Substitutional oxygen in diamond-cubic germanium (charge state -1, 1 unpaired electron, off-center O, resembling a vacancy-interstitial pair, phonon-carrier scattering neglected, defect concentration 1×10²⁰ cm⁻³, 300 K, RTA) was studied in PBEsol (partly with r2SCAN force constants) + T-matrix and Boltzmann transport (remark: the same calculation in r2SCAN missed its lab check on dopants that give free carriers; leaves out scattering by the defect's spin or reorientation; from a small supercell, whose images affect the defect strongly; the host's gap nearly or wholly closes in this functional; rough, as an atom is too loosely held to be harmonic; the force constants are rough; sensitive to a small gap between the defect's levels), where its phonon frequency at 50% cumulative lattice thermal conductivity equals 0.78 THz and its phonon mean free path at 50% cumulative thermal conductivity equals 440 nm.

An O atom (bonded to 1 In, 2 Ga and 1 Zn; to 1 In and 2 Ga without the defect; 2.86 Å from the defect) at interstitial H (charge -1; as H on metal; nearest metals Ga at 1.5 Å, Ga at 3.2 Å and In at 4.0 Å) in amorphous InGaZnO4 of low density (4.75 g/cm³) was studied in DFT (r2SCAN) (remark: such values missed their lab check; a learned potential made the glass; usually not the lowest form at this charge), where its oxygen-17 quadrupolar coupling C_Q equals 1.81 MHz and its electric field gradient asymmetry parameter equals 0.73.

Within r2SCAN-D4//ωB97X-D3(BJ), the vapor-phase elimination of atomic Br from RuClBr₃ to give RuClBr₂ (remark: not checked against measurements) is found to have a bond dissociation energy at 0 K of 2.20 eV.

the gas-phase reaction AlH2(CF3) → AlH2 + CF3 was studied in r2SCAN-D4//PBE0-D3(BJ) (remark: not checked against measurements), where its BDE_298 equals 301.6 kJ mol⁻¹.

the gas-phase dissociative ionization e⁻ + tBuI → CH3CICH3 + CH3⁺ + 2 e⁻ (parent molecule: tert-butyl iodide) was studied in CCSD(T)//ωB97X-D3(BJ), where its thermodynamic threshold (T = 0 K) equals 13.52 eV.

Within PBE0-D3(BJ)//ωB97X-D3(BJ), the gas-phase dissociative electron attachment e⁻ + InCl3(OH2) → InCl3⁻ + H2O (remark: not checked against measurements) is found to have a thermodynamic threshold (T = 0 K) of -1.68 eV.

Within DFT-PBEsol, the O adatom on the (111) surface of platinum (Pt) in Fm3̄m (non-reconstructed (332) vicinal, 12.8 Å terraces between close-packed type-B steps with triangular microfacets, O binding to 2 Pt on the step edge and 1 at the step bottom, O–O spacing 8.3 Å along the step) (remark: not checked against measurements; on a coarse k-mesh; may be a saddle) is found to have an energy relative to the most stable step site of 0.34 eV.

Randomly distributed substitutional Si on Ta sites in tantalum(IV) carbide (TaC) in Fm3̄m (concentration 6% on the tantalum sublattice, 2.9 per 100 sites overall) was studied in DFT-PBEsol, where its root-mean-square displacement of atoms from their ideal lattice positions equals 0.05 angstrom and its largest principal strain against the perfect crystal at equal volume (in any cell, uncertain by up to 2 points) equals 0.1 %.

Within CCSD(T)//ωB97X-D3(BJ), the electron-induced heterolytic cleavage SiFCl₂I → SiFCl₂⁺ + I⁻ in the gas phase (remark: not checked against measurements) is found to have a thermodynamic threshold (T = 0 K) of 8.35 eV.

The reaction (O)2GaMe* + H2O → (O)2Ga(OH)* + CH4 (co-reactant's ligand exchange; following O-H* + GaMe3 → O-GaMe2* + CH4 and then O-H* + O-GaMe2* → (O)2GaMe* + CH4; the grafted Ga is bonded to two O and two OH of the surface) on OH-terminated β-Ga₂O₃(010) with 5.8 terminal OH/nm² plus 5.8 bridging OH/nm² (A = 1.37 nm² per surface cell) was studied in transition-state theory on ωB97M-V//r2SCAN+rVV10 (remark: r2SCAN+rVV10 missed its lab check on barriers; a higher saddle may lie on the way; a lower path may exist; the barrier may be largely the molecule's release from another site), where its log₁₀ of the rate of crossing the barrier from the gas, per free site, in s⁻¹, at p = 1 Torr and T = 200 °C equals -3.8, its log₁₀ of the rate of crossing the barrier from the gas, per free site, in s⁻¹, at p = 1 Torr and T = 300 °C equals -2.9, its log₁₀ of the rate of crossing the barrier from the gas, per free site, in s⁻¹, at p = 1 Torr and T = 400 °C equals -2.3, its log₁₀ of the first-order rate constant for reaction from the adsorbed state, in s⁻¹, at 100 °C equals -7.7, its log₁₀ of the first-order rate constant for reaction from the adsorbed state, in s⁻¹, at 200 °C equals -3.4 and its log₁₀ of the first-order rate constant for reaction from the adsorbed state, in s⁻¹, at 300 °C equals -0.6.

An O atom (bonded to 1 Ga and 2 Zn; 3.79 Å from the defect) at an O vacancy holding two H (charge +2; as one H on metal and a hydroxyl; the missing O was bonded to 3 Ga; nearest metals Ga at 1.6 Å, Ga at 2.0 Å, Ga at 2.3 Å, Zn at 3.1 Å and Ga at 3.2 Å) in amorphous Ga-Zn oxide (Ga:Zn = 2:1) was studied in HSE06 on r2SCAN geometries (remark: such values missed their lab check; a learned potential made the glass), where its oxygen-17 quadrupolar coupling C_Q equals 5.52 MHz.

gaseous TaCl4(OEt) (name: tetrachloro(ethoxo)tantalum) was studied in ωB97M-V//ωB97X-D3(BJ) (remark: not checked against measurements), where its vertical ionization energy equals 10.88 eV, its AIE equals 9.72 eV, its vertical first electron affinity equals 1.94 eV, its adiabatic electron affinity equals 2.25 eV and its anion vertical electron detachment energy (VEDE) equals 2.57 eV.

lutetium-doped R3m InGaZnO₄ with a dopant concentration of 3.1×10²¹ cm⁻³ (25% of the zinc sites) (crystal with separate Ga and Zn layers, periodically repeated neutral dopants, lattice parameters fixed at the undoped r2SCAN values) was studied in DFT (r2SCAN) (remark: not checked against measurements), where its mean normal strain (εxx + εyy + εzz)/3 on freeing the cell equals 1.207 %, its Δc/c upon cell relaxation equals 1.731 %, its linear strain transverse to c on releasing the cell constraint equals 0.945 %, its linear lattice dilation per unit dopant density equals 3.94 Å³ and its calculated energy gap change attributable purely to doping-induced lattice strain equals -0.153 eV.

Within transition-state theory on RPBE//r2SCAN+rVV10, the reaction As (adatom) + P (top layer) → As (top layer) + P (adatom) (an adatom's exchange into the top layer) on clean GaP (110) (A = 1.25 nm² per surface cell) (remark: not checked against measurements; a lower path may exist) is found to have a log10 of the rate coefficient for crossing the barrier, in s⁻¹, at 400 °C of 3.8, a log10 of the rate coefficient for crossing the barrier, in s⁻¹, at 550 °C of 5.4 and a log10 of the rate coefficient for crossing the barrier, in s⁻¹, at 700 °C of 6.5.

the gas-phase electron-impact dissociative ionization InF₂(NH₂) + e⁻ → F⁺ + InF(NH₂) + 2e⁻ was studied in CCSD(T)//ωB97X-D3(BJ) (remark: not checked against measurements), where its thermodynamic threshold (T = 0 K) equals 22.01 eV.

an antipolar o-Hf₀.₅Zr₀.₅O₂ (210) film (Pbca, freestanding, 3 cation layers thick) (indices in the a, b, c = 10.0, 5.2, 5.1 Å setting, Hf/Zr alternating plane by plane, adsorbate-free) was studied in HSE06 on r2SCAN+rVV10 geometries (remark: this method missed its lab check; it may have no barrier to the lower form; only metastable; the k-mesh can miss a band edge), where its depth of the bulk valence band maximum below the average of the two surface vacuum levels equals 6.83 eV.

the gas-phase ion-pair formation e⁻ + GeMeF3 → GeF3⁻ + CH3⁺ + e⁻ was studied in r2SCAN-D4//ωB97X-D3(BJ) (remark: not checked against measurements), where its thermodynamic threshold (T = 0 K) equals 9.94 eV.

Within r2SCAN+rVV10//PBE0-D3(BJ), the gas-phase reaction Al(CH3CH(CH2)CH3)2(EtCp) → Al(cyclo[C(CH2)CHCHCHCH])(CH3CH(CH2)CH3)2 + CH3 (remark: not checked against measurements) is found to have a heat of reaction, ΔH, at 298 K of 281.0 kJ mol⁻¹.

a neutral K atom interacting with a neutral Co atom in vacuum (unrestricted formalism, lowest electronic state obtained) was studied in scalar-relativistic PBE0 (remark: unlike r2SCAN's), where its N↑ − N↓ at 1.5 Å separation equals 2.

gaseous Ta(NEt)F3 (name: (ethylimido)trifluorotantalum) was studied in binary-encounter-Bethe (BEB) theory on Hartree-Fock orbitals with an ωB97M-V threshold (remark: not checked against measurements; Hartree-Fock's electronic state may differ from DFT's), where its total electron impact ionisation cross-section at 10 eV equals 0.0206 Å², its total electron impact ionisation cross-section at 12 eV equals 0.485 Å², its total electron impact ionisation cross-section at 15 eV equals 1.22 Å², its total electron impact ionisation cross-section at 20 eV equals 3.29 Å², its total electron impact ionisation cross-section at 30 eV equals 7.51 Å² and its total electron impact ionisation cross-section at 50 eV equals 11.6 Å².

The reaction [C4H9O3P]H* + HfCl4 → [C4H9O3P]HfCl3* + HCl at a full inhibitor layer of butylphosphonic acid (bound by BuPO3H2 + OH* → PC4H10O3* + H2O; 0.7 per nm²) on methylated amorphous SiO₂ as a model for SiOCH, with 2.8 Si–CH₃ nm⁻² and 1.4 OH nm⁻² (at a gas pressure of 10 Pa, in a 1.45 nm² simulation cell) was studied in transition-state theory on ωB97M-V//r2SCAN+rVV10 (remark: not checked against measurements; a chelated product may be lower; no saddle was found; one patch of a glass that a learned potential made; the products lie above the transition state; the slab may have a lower form; with estimated vibrations), where its log10 of the site-normalized net reaction rate in s⁻¹ at 150 °C, with competing channels neglected equals 0.0, its log10 of the site-normalized net reaction rate in s⁻¹ at 250 °C, with competing channels neglected equals 3.1 and its log10 of the site-normalized net reaction rate in s⁻¹ at 350 °C, with competing channels neglected equals 4.0.

Within rev-vdW-DF2, a V atom occupying the Hf lattice site in an unsupported 1T-HfSe₂ monolayer is found to have a thermodynamically stable charge state with the Fermi level at mid-gap of -1 e.

the gas-phase dissociation AuMe⁺ → Au + CH3⁺ was studied in ωB97M-V//ωB97X-D3(BJ) (remark: not checked against measurements), where its dissociation energy D_0 equals 3.05 eV.

A zinc vacancy in B4 zinc monoxide (lowest-energy configuration for each charge state) was studied in hybrid DFT (HSE06) (remark: not checked against measurements), where its relaxation volume in charge state 0 equals 4.7 Å³, its strain derivative of the formation energy in charge state 0 under tensile biaxial strain in the (001) plane equals -42 meV/%, its lowest slope of formation energy vs. tensile strain among defect orientations, uniaxial stress along [100], charge 0 equals -17 meV/% and its rate of change of the formation energy with uniaxial-stress tensile strain along [100], q = 0, highest value over orientations equals -9 meV/%.

MoNF₅ on β-Mo₂N(001) with both Mo and N atoms in the terminating layer was studied in r2SCAN+rVV10//rev-vdW-DF2 (remark: the same calculation in rev-vdW-DF2 missed its lab check; may include the slab's own magnetism), where its ΔEf [Mo(s), HF(g), NH₃(g), H₂(g) reference] equals -6.08 eV.

Within r2SCAN-D4//ωB97X-D3(BJ), gaseous AlCl (name: aluminium monochloride) (remark: this method's mean absolute error is over its lab check's limit) is found to have a vertical ionization energy of 9.08 eV.

An O atom (bonded to 3 Hf at 1.98 to 2.31 Å; 4.9 Å from the defect's centre; 4.4 Å into the amorphous HfO2 from the electrode's outer plane) at an O vacancy (4.2 Å into the amorphous HfO2 from the electrode's outer plane) in a stack of amorphous HfO2 between TiN(001) electrodes with 5.2 more O per nm² was studied in r2SCAN ΔSCF (remark: atoms' shifts narrowly missed their lab check; one small model of the interface; the stack has a lower, rebuilt form; includes a wider rearrangement of the stack; the shift's zero is unsure by a few tenths of an eV), where its O 1s CLS vs. the mean BE 3–5.5 Å from the metal in defect-free a-HfO₂ equals 0.53 eV.

The etch step (*Si)3Si• + XeF2(g) → (*Si)3SiF + XeF(g) (the dangling bond taking F from XeF2) on Si(111) capped by a monolayer of F, one on each topmost Si (surface area of 1.15 nm² per cell) was studied in r2SCAN+rVV10 (remark: this method missed its lab check on barriers; no saddle was found; semilocal DFT tends to lower or remove radicals' barriers; the barrier from the intact adsorbed state is unknown), where its Ea from the initial state of the path equals 0.00 eV and its effective barrier including desorption, defined as the largest rise from any state to a later state equals 0.10 eV.

Hᵢ diffusion in elemental rhodium (Rh) in Fm3̄m (ignoring quantum-mechanical tunneling) was studied in RPBE + harmonic transition-state theory on rescaled r2SCAN geometries and vibrations (remark: the same calculation in r2SCAN missed its lab check on activation energies), where its log₁₀[D(100 °C)/(m² s⁻¹)] equals -12.4, its log₁₀[D(400 °C)/(m² s⁻¹)] equals -9.7, its log₁₀[D(800 °C)/(m² s⁻¹)] equals -8.5, its diffusion activation energy Q (from the slope of the Arrhenius plot at 400 °C) equals 0.44 eV and its log10 of the diffusion pre-exponential factor D0 (m²/s) at 400 °C equals -6.4.

Within DFT (r2SCAN), Mg and Si co-doped wurtzite AlN (4.17% and 4.17% of cation sites, respectively) (zero stress, one Al₄₄Mg₂Si₂N₄₈ special quasirandom structure (SQS)) (remark: not checked against measurements) is found to have an a lattice parameter of 3.109 angstrom and a cell parameter c of 4.983 angstrom.

Within r2SCAN+rVV10//rev-vdW-DF2, the reaction Ta((CH3)3CN)(N(CH3)2)3* → Ta((CH3)3CN)(CH3NCH2)(N(CH3)2)2* + H* on N-terminated ε-TaN(10-11) (remark: the same calculation in rev-vdW-DF2 missed its lab check) is found to have a forward barrier Ea,fwd, referenced to the adsorbed reactant of 0.27 eV and a saddle-point energy with respect to the gaseous reactant of -4.33 eV.

Within r2SCAN+rVV10, a shorted capacitor of polar (Pca21) Hf0.5Zr0.5O2 (001) between W(110) electrodes (8 cation planes thick, ordered alloy, bcc W strained to fit the film, abrupt single-domain model, polarization counted from cubic fluorite, with Y in place of all the outermost cations and 1/2 O removed for each outermost cation at its top interface, polarized away from the top interface, planes counted from the interface that the polarization points away from) (remark: not checked against measurements) is found to have an out-of-plane polar offset Δz(cation–anion) at cation plane 2 of 0.35 angstrom, an out-of-plane polar offset Δz(cation–anion) at cation plane 3 of 0.27 angstrom, an out-of-plane polar offset Δz(cation–anion) at cation plane 4 of 0.27 angstrom, an out-of-plane polar offset Δz(cation–anion) at cation plane 5 of 0.27 angstrom, an out-of-plane polar offset Δz(cation–anion) at cation plane 6 of 0.28 angstrom and an out-of-plane polar offset Δz(cation–anion) at cation plane 7 of 0.28 angstrom.